LiAcNH in P4/nmm
functional: DFT-r2SCAN
hydrostatic pressure coefficient of the energy gap: -30.4 meV/GPa
theoretical V(dE_g/dV): 2.09 eV
theoretical hydrostatic deformation potential of the lowest direct gap (dE/d ln V): 0.62 eV
bulk modulus (K): 68.8 GPa

AsIrS in Pca2<sub>1</sub>
functional: DFT-r2SCAN
hydrostatic pressure coefficient of the energy gap: -7.2 meV/GPa
theoretical V(dE_g/dV): 1.32 eV
bulk modulus (K): 182 GPa